[r2SCAN meta-GGA] Al2Se3 in No. 9: smallest interatomic separation = 2.312 Å